Q: What does r²SCAN on r²SCAN+rVV10 geometries give for a surface Si atom (bonded to 2 O and C, and to O of the adsorbate; 1.9 Å below the adsorbate-free surface's top heavy atom) beside reacted OH (bonded to the surface, from which CH3 came loose) on amorphous SiO2 with 4.1 Si-CH3 per nm² (coverage 0.69 per nm²) (remark: one small patch, and a learned potential made the glass; other products may be lower)?
A: The ground-state q_Bader(Si) is 3.11 e and the QTAIM charge of Si in the presence of the core hole, including the hole's charge is 3.03 e.

Task: estimate the r²SCAN result for B on C's site next to interstitial O in 4H-SiC (P63mc) (4H polytype, charge -1, on the C site with 4 Si at 1.89 Å, atom: Si with 1 B at 1.89 Å and 3 C at 1.90 Å, 1.9 Å from the defect).
Answer: Si Bader charge q (ground state) 2.56 e and Si Bader charge variation ΔQ with respect to the perfect lattice -0.18 e